First-principles data

crystal; space group; case; functional; result
Ti₄InN₂S; P6̄m2, no. 187; neutral sulfur vacancy (V_S), 32-atom cell; DFT (r2SCAN); density of states within about 0.4 eV of the Fermi energy 0.553 states/eV per atom
Fe₅CoPt₄; Pmmm, no. 47; substitutional palladium impurity at the cobalt site (Pd_Co), 1 in 4; r2SCAN+rVV10; "density of states within about 0.4 eV of the Fermi energy 0.652 states/eV per atom; spin polarisation near the Fermi level -61.98 %; net μ_spin per cell 75.08 μB; highest spin magnetic moment among all atomic sites 3.312 μB"